Crystal, Symmetry, Theory, Net moment [μB/atom]
monoclinic SnGeF4, "P2_1, #4", optB86b-vdW, 0.00
triclinic Li3NbO4, "P-1, #2", r2SCAN+rVV10, 0.00